Computed values

At the HSE06 on r2SCAN geometries level, the nearest metal to an H on metal at an O vacancy holding one H (charge -1; with two electrons trapped on metals) in non-crystalline InGaZnO4 (remark: such values missed their lab check; a learned potential made the glass; most sites may ionize in a larger cell; some sites include a lasting rearrangement of the glass; most sites are probably less stable than at charge +1) shows an average magnitude of C_Q(⁷¹Ga) over 18 such Ga sites of 21.8 MHz, a minimum absolute ⁷¹Ga quadrupolar coupling constant C_Q among 18 sites where that atom is Ga of 8.1 MHz, a ⁷¹Ga QCC magnitude (C_Q), max. of 18 sites where the metal is Ga of 35.5 MHz, a 1σ dispersion of the absolute quadrupole coupling constant C_Q of gallium-71 over 18 sites occupied by gallium of 7.4 MHz, a size of the quadrupole coupling C_Q of ⁷¹Ga (mean over the 11 sites where it's bonded to 3 O and 1 H) of 21.0 MHz and a size of the quadrupole coupling C_Q of ⁷¹Ga (mean over the 6 sites where it's bonded to 4 O and 1 H) of 23.7 MHz.